Simulation summary

Q: What does r²SCAN+SOC give for the (110) surface of Ti4TaAl5 (P2/m) (5.2 Å film)?
A: The surface energy is 2.23 J/m2.

Q: What does MACE-MPA-0 (machine-learned potential) give for a neutral Ba vacancy defect (site 1 of 2) in Ba3 O9 Sb2 Y1 (P-3m1) (pure-element reservoirs, 30-atom supercell)?
A: The formation energy is 5.17 eV.

Q: What does r²SCAN give for S on the O site (site 2 of 5) in lanthanum bismuth oxide La2BiO5 (C2) (1 in every 20 substituted) (remark: doubtful)?
A: The calculated widest gap near the Fermi level is 0.956 eV.

Task: estimate the SCAN result for a neutral Au vacancy defect in intermetallic CoAuAgSn2 (P3m1) (30 atoms per supercell) (remark: doubtful).
Answer: density of states within about 0.4 eV of the Fermi level 0.431 states/eV per atom, spin polarisation near the Fermi level -18.09 %, net spin moment of the cell 2.459 μB and largest spin moment on one atom 0.802 μB